Simulation summary

We ran r²SCAN ΔSCF on a Zr atom (bonded to 6 O at 2.07 to 2.19 Å and 1 F at 2.10 Å; bonded to the added F; 2.9 Å into the orthorhombic Hf0.5Zr0.5O2 from the electrode's outer plane that the polarization points towards) at interstitial F (2.5 Å into the orthorhombic Hf0.5Zr0.5O2 from the electrode's outer plane that the polarization points towards) in a stack of orthorhombic Hf0.5Zr0.5O2 sandwiched between W(001) electrodes with 6.0 additional O atoms/nm² (remark: atoms' shifts narrowly missed their lab check; one small model of the interface; the stack has a lower, rebuilt form; includes a wider rearrangement of the stack; a final state screened by an electron from the metal, up to 1 eV under the poorly screened one; the oxide's binding energies are probably too high) and found that its Zr 3d core-level shift relative to the free ZrF4 molecule (solid BE from EF, molecular BE from E_vac) is -9.32 eV.